Calculated properties

r2SCAN predicts that Ge5O12Pb in #3 has a density of 7.12 g/cc, a decomposition energy (negative if stable) of 71 meV atom⁻¹ and an atomization energy per atom of 4.74 eV atom⁻¹.
r2SCAN with independent particles and HSE06's gap, where absorption reaches 1 per μm predicts that As8Cl8FGa8Ge2H9 in #156 has a photon energy at which the absorption coefficient reaches 1 μm⁻¹ of 1.61 eV.